First-principles data

formula, method, remark, "adsorption energy at the most favorable site (isolated-atom reference, positive if exothermic) [eV]"
"single S atom on freestanding graphene with one N-substituted nanopore (six-carbon ring removed, all 6 rim C atoms replaced)", HSE06-D3(BJ) on r2SCAN+rVV10 geometries, barely checked against measurements, 1.51